Calculated properties

1. Ge–H bond cleavage in the germanium cluster model GeH(GeH$_{3}$)(OH)-H by OH⁻ in aqueous solution, plus 3 explicit H2O, etchant conc. 1 M, proceeding associatively: LC-ωPBE-D3(BJ)/SMD//B3LYP-D4 (remark: this method missed its lab check; ωB97M-V's barriers for Ge and SiGe are far above those from measured etch rates) Gibbs energy of activation at 25 °C taken as the largest increase from the reactants or any preceding minimum 115.9 kJ/mol, log10 of the Eyring rate constant per bond (s⁻¹) at 25 °C and 1 M etchant -7.5
2. wet-etch step in which aqueous OH⁻ breaks the Si-C bond of the SiCN cluster model Si(NH$_{2}$)$_{3}$-CH$_{2}$SiH$_{3}$, plus 3 explicit H2O, etchant conc. 1 M, proceeding associatively: ωB97M-V/C-PCM//B3LYP-D4 (remark: this method missed its lab check) Gibbs energy of activation at 25 °C taken as the largest increase from the reactants or any preceding minimum 106.5 kJ/mol, log10 of the Eyring rate constant per bond (s⁻¹) at 25 °C and 1 M etchant -5.9
3. the aqueous cleavage of the Ge-S bond of Ge(OH)3-SGeH3 (a cluster model of sulfur-passivated germanium) by OH⁻, 3 further explicit waters, etchant at 1 mol/L, associative path: r2SCAN-D4/SMD//B3LYP-D4 (remark: this method missed its lab check) Gibbs energy of activation at 25 °C taken as the largest increase from the reactants or any preceding minimum 43.7 kJ/mol, log10 of the Eyring rate constant per bond (s⁻¹) at 25 °C and 1 M etchant 5.1
4. the aqueous cleavage of the Si-O bond of Si(OH)2F-OSi(OH)3 (a cluster model of SiO2) by H3PO4 with H3O⁺, 3 further explicit waters, etchant at 1 mol/L, its parts already together, an alternative to the lowest path found, associative path: ωB97M-V/SMD//B3LYP-D4 (remark: this method missed its lab check) Gibbs energy of activation at 25 °C taken as the largest increase from the reactants or any preceding minimum 55.7 kJ/mol
5. reaction in which OH⁻, accompanied by N(CH$_{3}$)$_{4}$⁺, splits the Si–N bond of the silicon nitride model fragment Si(NHSiH$_{3}$)$_{2}$(OH)-NHSiH$_{3}$ in an aqueous medium, 3 extra explicit H2O, [preassociated etchant] = 1 M, associative alternative to the lowest-energy path found: ωB97M-V/C-PCM//B3LYP-D4 (remark: this method missed its lab check; ωB97M-V's Si-N barriers are far below those from measured etch rates) Gibbs energy of activation at 25 °C taken as the largest increase from the reactants or any preceding minimum 65.3 kJ/mol
6. reaction of Si(NHSiH$_{3}$)$_{3}$-NH$_{2}$ (SiN cluster model) with liquid water to break the Si-N bond, +3 explicit H2O, pure H2O, associative: LC-ωPBE-D3(BJ)/SMD//B3LYP-D4 (remark: this method missed its lab check; ωB97M-V's Si-N barriers are far below those from measured etch rates) Gibbs energy of activation at 25 °C taken as the largest increase from the reactants or any preceding minimum 85.3 kJ/mol, log10 of the Eyring rate constant per bond (s⁻¹) in pure water at 25 °C -2.2
7. GeH(GeH$_{3}$)$_{2}$-H + CH3CO3H reaction (Ge–H oxidation in water, Ge cluster model), 3 additional explicit water molecules, 1 M etchant, single-step oxidation: ωB97M-V/C-PCM//B3LYP-D4 (remark: this method missed its lab check; B3LYP-D4 and ωB97M-V disagree, so the saddle may be misplaced; probably too high, as this functional overestimates saddles with a long O-O bond; ωB97M-V's barriers for Ge and SiGe are far above those from measured etch rates) Gibbs energy of activation at 25 °C taken as the largest increase from the reactants or any preceding minimum 142.8 kJ/mol, log10 of the Eyring rate constant per bond (s⁻¹) at 25 °C and 1 M etchant -12.2
8. Si-H bond cleavage in SiH(GeH$_{3}$)$_{2}$-H (a cluster model of SiGe) by F⁻ in aqueous solution, plus 3 explicit H2O, etchant conc. 1 M, proceeding associatively: r2SCAN-D4/SMD//B3LYP-D4 (remark: this method missed its lab check) Gibbs energy of activation at 25 °C taken as the largest increase from the reactants or any preceding minimum 104.2 kJ/mol, log10 of the Eyring rate constant per bond (s⁻¹) at 25 °C and 1 M etchant -5.5
9. aqueous cleavage of the Si-H bond of Si-H at a corner of a ten-atom cage cut from silicon and capped with H, as on a (111) face (a cluster model of silicon) by OH⁻, plus 3 explicit H2O, etchant conc. 1 M, proceeding associatively: r2SCAN-D4/SMD//B3LYP-D4 (remark: this method missed its lab check) Gibbs energy of activation at 25 °C taken as the largest increase from the reactants or any preceding minimum 80.8 kJ/mol, log10 of the Eyring rate constant per bond (s⁻¹) at 25 °C and 1 M etchant -1.4
10. breaking of the Ge-Si bond in a cluster model of SiGe, GeF$_{3}$-SiH$_{3}$, on reaction with HF in the aqueous phase, microsolvated by 3 extra waters, 1 mol/L etchant, associative route, not the most favorable path found: PBE0-D3(BJ)/SMD//B3LYP-D4 (remark: this method missed its lab check; ωB97M-V's barriers for Ge and SiGe are far above those from measured etch rates) Gibbs energy of activation at 25 °C taken as the largest increase from the reactants or any preceding minimum 181.5 kJ/mol
11. the aqueous cleavage of the Ga-O bond of GaF2(H2O)-OGa(OH)2(H2O) (a cluster model of Ga2O3) by HF with H3O⁺, 3 further explicit waters, etchant at 1 mol/L, its parts already together, a path on which the metal first binds the new group: PBE0-D3(BJ)/SMD//B3LYP-D4 (remark: this method missed its lab check; the metal has fewer neighbors than in many solids, so may react far more easily than its film; the metal may hold too few waters; ωB97M-V's barriers on metals are below measured ones; forms with a further bridge, which can be much lower, were left out) Gibbs energy of activation at 25 °C taken as the largest increase from the reactants or any preceding minimum 35.0 kJ/mol, decadic logarithm of the Eyring–Polanyi rate per bond in s⁻¹ at 25 °C with the pre-formed etchant complex at 1 mol dm⁻³ 6.7
12. the aqueous cleavage of the Si-F bond of Si(OH)3-F by water (helped by HF), 3 further explicit waters, etchant at 1 mol/L, an alternative to the lowest path found, associative path: r2SCAN-D4/SMD//B3LYP-D4 (remark: this method missed its lab check) Gibbs energy of activation at 25 °C taken as the largest increase from the reactants or any preceding minimum 74.3 kJ/mol
13. aqueous Si–Ge oxidation reaction between H$_{2}$O$_{2}$ and the SiH(GeH$_{3}$)(SiH$_{3}$)–GeH$_{3}$ molecular cluster model of SiGe, with 3 extra explicit solvent waters and 1 molar etchant, an alternative (concerted oxidation) to the lowest-lying pathway found: PBE0-D3(BJ)/SMD//B3LYP-D4 (remark: this method missed its lab check; ωB97M-V's barriers for Ge and SiGe are far above those from measured etch rates) Gibbs energy of activation at 25 °C taken as the largest increase from the reactants or any preceding minimum 128.3 kJ/mol
14. Si(OH)$_{2}$-Si bond cleavage on model Si(100) (edge of a Si10 cage, H caps, etchant: OH⁻, solvent: water), plus 3 explicit H2O, etchant conc. 1 M, proceeding associatively: ωB97M-V/C-PCM//B3LYP-D4 (remark: this method missed its lab check) Gibbs energy of activation at 25 °C taken as the largest increase from the reactants or any preceding minimum 53.9 kJ/mol, log10 of the Eyring rate constant per bond (s⁻¹) at 25 °C and 1 M etchant 3.4
15. the aqueous cleavage of the Si-O bond of Si(OSiH3)2(OH)-OSiH3 (a cluster model of SiO2) by HF2⁻ with NH4⁺, 3 further explicit waters, etchant at 1 mol/L, its parts already together, associative path: ωB97M-V/C-PCM//B3LYP-D4 (remark: this method missed its lab check) Gibbs energy of activation at 25 °C taken as the largest increase from the reactants or any preceding minimum 59.6 kJ/mol, decadic logarithm of the Eyring–Polanyi rate per bond in s⁻¹ at 25 °C with the pre-formed etchant complex at 1 mol dm⁻³ 2.4
16. Ge-H hydrolysis of Ge(GeH$_{3}$)$_{2}$(OH)-H by H2O (Ge cluster model, aqueous), extra explicit H2O: 3, medium: pure water, mechanism: direct with no adduct: ωB97M-V/SMD//B3LYP-D4 (remark: this method missed its lab check; ωB97M-V's barriers for Ge and SiGe are far above those from measured etch rates) Gibbs energy of activation at 25 °C taken as the largest increase from the reactants or any preceding minimum 160.9 kJ/mol, log10 of the Eyring rate constant per bond (s⁻¹) in pure water at 25 °C -15.4